First-principles data

Crystal; Space group; System; Method; Remark; Result
Mo_i in amorphous Ga₂O₃; -; charge +5, Fermi level at mid-gap, mean over cells' lowest sites; HSE06 on r2SCAN geometries; "not checked against measurements; a learned potential made the glass"; solution energy referenced to the isolated Mo atom -7.73 eV
amorphous HfO₂ with 6.7×10¹⁴ OH/cm²; -; "H2O adsorbed on a full inhibitor layer of pyrrole (bound by pyrrole + OH* → C4H4N* + H2O; 3.3 per nm²), 1.19 nm² cell"; rev-vdW-DF2//r2SCAN+rVV10; "r2SCAN+rVV10 missed its lab check on layers' densities and losses; one patch of a glass that a learned potential made"; non-dissociative adsorption energy (negative if bound) -0.93 eV
gas-phase reaction HfCl4(CO) → HfCl4 + CO; -; -; PBE0-D3(BJ); not checked against measurements; "bond strength as the dissociation enthalpy at T = 298 K 25.7 kJ mol⁻¹; ΔS of reaction at T = 298 K and p = 1 bar 130 J/(mol K)"
tetragonal Hf₀.₅Zr₀.₅O₂:Ge (P42/nmc, Ge at 6.25% of cations); -; clamped to the polar phase's (001) plane at 0% biaxial strain, in its own lowest orientation, one quasi-random Hf15Zr15Ge2O64 cell; HSE06 on r2SCAN+rVV10 geometries; "the same calculation in r2SCAN+rVV10 missed its lab check; the tetragonal cell is distorted, and is tetragonal only on average"; energy above the polar Pca2_1 film 1.3 meV per formula unit
Si (silicon); -; substitutional vanadium, charge -1, 2 unpaired electrons, no free-carrier scattering, 1e20 defects/cm³; PBEsol (partly with r2SCAN force constants) + T-matrix and Boltzmann transport; "the same calculation in r2SCAN missed its lab check on dopants that give free carriers; leaves out scattering by the defect's spin or reorientation; from a small supercell, whose images affect the defect strongly"; "κ_ph at T = 200 K 99.5 W/mK; κ_ph at T = 400 K 52.1 W/mK; κ_ph at T = 600 K 36.0 W/mK"
fluorine substituting for oxygen in amorphous gallium zinc oxide with Ga:Zn = 5:1; -; at an O site originally bonded to Ga at 1.81 Å, Ga at 1.87 Å, Ga at 1.96 Å, Fermi level at the conduction band minimum, against ½F2 and ½O2; HSE06 (relaxed in HSE06); "a learned potential made the glass; not checked against measurements; one site in one model; includes a lasting rearrangement of the glass"; formation energy at charge -1 -0.01 eV
isolated neutral Mo–Ag diatomic system; -; lowest electronic state found; scalar-relativistic r2SCAN; -; "highest occupied molecular orbital energy at a separation of 1.3 Å -3.87 eV; highest occupied molecular orbital energy at a separation of 1.4 Å -3.72 eV; highest occupied molecular orbital energy at a separation of 1.5 Å -4.24 eV; highest occupied molecular orbital energy at a separation of 1.6 Å -4.19 eV; highest occupied molecular orbital energy at a separation of 1.8 Å -4.19 eV; highest occupied molecular orbital energy at a separation of 2 Å -4.31 eV"
reactant complex (RC) of the protolysis Ga(CH₃)₃(g) + CH₃OH(g) → Ga(CH₃O)(CH₃)₂(g) + CH₄(g); -; singlet; ωB97X-D3(BJ); -; "r(H–C) for the bond made in the reaction 3.03 Å; MBO of the H–C bond that forms in the reaction 0.00"
clean Mo(110) surface; -; reaction pyridine → C5H4N* + H* (by C-H scission), 1.12 nm² cell, gas at 10 Pa; transition-state theory on optB88-vdW//r2SCAN+rVV10; r2SCAN+rVV10 missed its lab check on sticking probabilities; "activation energy for reaction out of the adsorbed state from the Arrhenius equation at 250 °C 0.66 eV; log10(k/s⁻¹) from the adsorbed state at 250 °C 7.0; decadic logarithm of the reverse reaction rate constant, k in s⁻¹, at 250 °C 5.2; log10 of the reaction probability per surface collision at 250 °C 0.0"
dried a-SiO₂ with strained, exposed Si atoms and 1.4 free OH groups per nm²; -; "surface Si atom (bonded to 3 O, and to O of the adsorbate; 1.0 Å below the adsorbate-free surface's top heavy atom) beside reacted acetic acid (split into C2H3O2 (on Si) and H (on O)), coverage 0.69 per nm²"; r2SCAN on r2SCAN+rVV10 geometries; "one small patch, and a learned potential made the glass; the surface is metastable, as it has a lower form; other products may be lower"; "ground-state Bader charge of Si 3.22 e; Q_Bader of Si (final state, incl. core-hole charge) 3.45 e"
reaction MoH2Cp2* → MoH2(Cp)* + (Cp)* on Si-terminated hexagonal MoSi2(10-11); -; -; harmonic transition-state theory on rev-vdW-DF2; "this method missed its lab check on barriers; DFT didn't follow the whole path"; "log10(k_1/s⁻¹), forward step, T = 200 °C 1.7; log10(k_1/s⁻¹), forward step, T = 300 °C 3.8; log10(k_1/s⁻¹), forward step, T = 400 °C 5.3; base-10 logarithm of the per-site reverse rate constant in s⁻¹ at 300 °C and unit coverages -10.6; log10 of the reaction probability per gas-surface collision at 300 °C -2.8"
InGaZnO₄ (amorphous); -; "O atom (neighbours Ga at 1.86 Å (which has 4 O), Zn at 1.95 Å (4 O), In at 2.13 Å (6 O); 1.99 Å from the defect) at an O vacancy (charge +2; the missing O was bonded to 2 Ga and 1 Zn; nearest metals Ga at 2.1 Å, Zn at 2.2 Å, Ga at 2.6 Å, Zn at 3.0 Å and In at 3.2 Å)"; r²SCAN; "such values missed their lab check; a learned potential made the glass"; "oxygen-17 quadrupolar coupling C_Q 6.11 MHz; EFG tensor asymmetry 0.21"
La₂Zn₃Ge₆; Cmcm; r2SCAN structure, axes c < a < b; r2SCAN with spin–orbit coupling; -; "ρ₀λ product along a (constant mean free path approximation) 33.1 ×10⁻¹⁶ Ω m²; product of bulk resistivity and electron mean free path for current along b, with constant mean free path 101 ×10⁻¹⁶ Ω m²; ρ₀λ product along c (constant mean free path approximation) 33.2 ×10⁻¹⁶ Ω m²; ratio λ/⟨σ⟩ of mean free path to direction-averaged conductivity (constant λ) 42.7 ×10⁻¹⁶ Ω m²"
non-crystalline SiOCN with 11 atom % H (represented by Si₄₀O₄₀N₁₈C₁₀H₁₄); -; one Ar atom, at one cell's bottleneck, in a ring of 11 Si, 2 C, 2 N and 7 O atoms, centred 2.28 Å from the nearest atom of the undisturbed glass, closest contact Ar to H 2.42 Å; r2SCAN+rVV10; "not checked against measurements; the glass is a bond-switching model"; "E_a for permeation (highest transition state on the easiest route through the glass vs. the free gas) 0.28 eV; diffusion energy barrier ΔE_diff (top of the easiest pathway through the glass, with the lowest-energy site as zero) 0.55 eV; ΔE_ZPE for the barrier to permeation 0.02 eV"
CoSi(100) slab with Co/Si termination and an OH adsorbate layer; -; 1.17 nm² cell; rev-vdW-DF2; the surface itself rearranges; "eΦ at an adsorbate coverage of 6.8 per nm² 4.55 eV; mean Bader charge per adsorbate at 6.8 per nm² -0.78 e; eΦ at an adsorbate coverage of 8.5 per nm² 4.15 eV; mean Bader charge per adsorbate at 8.5 per nm² -0.78 e; eΦ at an adsorbate coverage of 13.7 per nm² 4.88 eV; mean Bader charge per adsorbate at 13.7 per nm² -0.71 e"
atomic Cl on Si-terminated IrSi(011) (axes b < a < c); -; -; RPBE//rev-vdW-DF2; the same calculation in rev-vdW-DF2 missed its lab check; "energy of adsorption (negative = exothermic) -3.30 eV; formation energy referenced to gas-phase HCl and H₂ -1.09 eV"
bimolecular gas-phase exchange SiHCl₃ + TiCl₄ → SiCl₄ + TiHCl₃; -; -; ωB97M-V//ωB97X-D3(BJ); -; "κ_Eckart (highest TS, 100 °C) 1; κ_Eckart (highest TS, 200 °C) 1; κ_Eckart (highest TS, 300 °C) 1; κ_Eckart (highest TS, 400 °C) 1"
splitting of CH₃N(C)CHCN(C)CH₃* into co-products CH₃N(C)CHC* and CH₃NC* on the (0001) face of cobalt; -; -; rev-vdW-DF2; not checked against measurements; reaction energy at infinite separation of the adsorbed species -0.19 eV
surface-hydroxylated (0001) α-Al₂O₃ (areal density of bridging OH = 15.3 nm⁻²); -; "surface O atom (bonded to H and 2 Al, and to Mg of the adsorbate; 0.1 Å above the adsorbate-free surface's top heavy atom; one of 2 alike) beside the adsorbed product of the step O-H* + MgCp2 → O-Mg(C5H5)* + CpH, coverage 0.73 per nm²"; PBEsol ΔSCF on r2SCAN+rVV10 geometries; "its lab check passed, but had no case like this; the product may have lower forms"; "O 1s binding energy (referenced to the vacuum level of the adsorbate-free surface, calibrated to one measured line) 536.32 eV; O 1s binding energy shift relative to the substrate peak 1.98 eV"
rutile SnO2; P42/mnm; F on O's site next to a vacancy of Sn, charge -2, spin 1/2, about C1 symmetry; DD-PBE0 on HSE06 geometries; -; "total fluorine spin population 0.00 electrons; total oxygen spin population 1.01 electrons; total tin spin population -0.01 electrons"
gas-phase ion-pair formation e⁻ + InCl2(SMe) → InCl2⁻ + SMe⁺ + e⁻; -; -; r2SCAN-D4//ωB97X-D3(BJ); not checked against measurements; minimum energy thermochemically required for the reaction at 0 K 8.53 eV
amorphous phase of In-Ga-Zn-O with 1:1:4 cation stoichiometry; -; O atom (bonded to 1 In and 3 Zn at 1.90 to 2.46 Å), defect-free, quenched sample 1; r2SCAN with semicore states; "such values missed their lab check; a learned potential made the glass"; oxygen-17 quadrupolar coupling C_Q 2.37 MHz
gas-phase dissociative electron attachment e⁻ + RuEt(CO)2 → Ru(CO)2⁻ + C2H5; -; -; r2SCAN-D4//ωB97X-D3(BJ); not checked against measurements; minimum energy thermochemically required for the reaction at 0 K 0.95 eV
the reaction CCHCHCHCCHCH2CO* → CH2CHCCHCHCHC* + CO* on Rh(111); -; -; rev-vdW-DF2; -; "r‡(C–C), breaking bond 1.92 Å; TS imaginary mode frequency with a frozen slab (absolute value) 415 cm^-1; net atomic Bader charges summed over the adsorbate in the transition state -0.90 e; ZPE difference between transition state and initial state -0.07 eV"
the gas-phase ion-pair formation e⁻ + VOCl2 → VCl2⁺ + O⁻ + e⁻; -; -; CCSD(T)//ωB97X-D3(BJ); "not checked against measurements; some of this molecule's thresholds have a large triples correction"; minimum energy thermochemically required for the reaction at 0 K 13.76 eV
In-Zn-O in the amorphous phase (In:Zn at. ratio 1:1); -; "In atom (bonded to 4 O and 1 H; to 5 O without the defect; 1.84 Å from the defect) at interstitial H (charge -1; as H on metal; nearest metals Zn at 1.7 Å, In at 1.8 Å, In at 3.1 Å, Zn at 3.1 Å and In at 3.3 Å)"; LAK on r2SCAN geometries; "such values missed their lab check, which had only other elements; a learned potential made the glass; usually not the lowest form at this charge; includes a lasting rearrangement of the glass"; C_Q(¹¹⁵In) 119 MHz
GaN in the flat-layer P6_3/mmc-type hexagonal structure (planarity imposed), 33.3% of cation sites occupied by La; -; clamped to the wurtzite phase's (0001) plane at 0% biaxial strain, one quasi-random Ga32La16N48 cell; HSE06 on r2SCAN+rVV10 geometries; not checked against measurements; relative energy with respect to the wurtzite film 287.2 meV per formula unit
reaction Al(C2H5)* → Al* + C2H5* on Al-terminated Al3Ta(110); -; -; r2SCAN+rVV10//rev-vdW-DF2; this method puts whole depositions too far uphill; reaction energy at infinite separation of the adsorbed species 0.03 eV
wz-AlN with a cation-site Sc concentration of 25%; -; (0001) film at 0% biaxial strain, one quasi-random Al36Sc12N48 cell, single domain; r²SCAN; not checked against measurements; "piezoelectric coefficient e33 2.17 C/m²; piezoelectric coefficient e31 -0.69 C/m²; piezoelectric coefficient e15 -0.25 C/m²; effective thin-film piezoelectric coefficient e31,f -1.79 C/m²"
Ir; Fm-3m; Zn on Ir's site at the 1/2⟨110⟩ 60° dislocation, Burgers vector 1/2⟨110⟩, line along ⟨110⟩, glide plane (111), one defect per 8.1 Å of line; GGA-PBEsol; -; "shortest interatomic distance to Zn in the bulk crystal 2.71 Å; q_Löwdin(Zn), bulk 1.04 e"
reaction Hhfac* → hfac* + H* on Al-terminated θ-CuAl2(001); -; Hhfac: hexafluoroacetylacetone (enol), hfac: hexafluoroacetylacetonate; optB88-vdW//rev-vdW-DF2; "not checked against measurements; the surface itself rearranges"; reaction energy at infinite separation of the adsorbed species -0.76 eV
amorphous phase of In-Ga-Zn-O with 3:1:2 cation stoichiometry; -; "In atom (bonded to 5 O; 2.86 Å from the defect) at interstitial H (charge +1; as a hydroxyl; nearest metals In at 2.4 Å, In at 2.6 Å, In at 2.8 Å, In at 2.9 Å and In at 3.4 Å)"; r²SCAN; "not checked against measurements; a learned potential made the glass; without the cell's charged background, about 0.2 eV higher per unit of positive charge; with the core hole its sign may differ"; "initial-state In 1s binding energy relative to the average for indium in the defect-free film 0.17 eV; defect-induced initial-state shift in the In 1s binding energy of the same atom -0.03 eV"